According to r2SCAN+rVV10 on rev-vdW-DF2 geometries, an ordered monolayer of the phosphonic acid C18H39O3P (R-PO(OH)2 → RPO3H* + ½ H2, R = octadecyl) on bare (110)-oriented NiAl surface (remark: this kind of calculation missed its lab check) has a packing density with the lowest energy per molecule (out of 3.46 and 4.33) of 4.33 molecules/nm².
At the rev-vdW-DF2 with spin-orbit coupling level, a bilayer of GaSe-type GaInS2 (S-Ga-In-S from the bottom) on HfSe2 in AbC AbbA stacking (stacking listed bottom to top, anions in uppercase, layers strained to a common in-plane lattice constant) (remark: not checked against measurements) shows a valence band maximum relative to the vacuum above (at Γ) of -5.827 eV, a share of the valence band maximum on layer 1 from the bottom of 100 %, a share of the valence band maximum on layer 2 from the bottom of 0.00 %, a conduction band minimum relative to the vacuum above (at M) of -5.530 eV, a share of the conduction band minimum on layer 1 from the bottom of 98 % and a share of the conduction band minimum on layer 2 from the bottom of 2 %.